DFT results

Ca4Zn2Al [R-3m], substitutional mercury on the aluminum site, 1 in 4
functional: r²SCAN
a-axis length: 5.189 angstrom
unit cell dimension c: 25.37 angstrom
mean distance between the dopant and its 14 nearest neighbours: 3.382 angstrom
volume change per atom: 0.474 %